Calculated properties

We ran DFT (PBEsol) on tin-doped Hf0.5Zr0.5O2, antipolar orthorhombic phase (Pbca), dopant concentration 6.25% of cation sites (film constrained in plane to the (001) net of the polar phase, biaxially strained by +2%, own lowest-energy orientation, alloy modeled by one Hf15Zr15Sn2O64 SQS) (remark: not checked against measurements) and found that its energy relative to the polar Pca21 film is -14.3 meV per formula unit. We ran DD-PBE0 on HSE06 geometries on B on Ga's site next to Sc on Ga's site in wurtzite GaN (P63mc) (charge +1, spin 1/2, about Cs symmetry, nucleus: Ga with 4 N at 1.94 to 1.95 Å, 3.49 Å from the atom with the most spin) and found that its quadrupole coupling eQVzz/h of ⁶⁹Ga is 1.91 MHz and its net spin on the atom (in its Voronoi cell) is -0.002 electrons.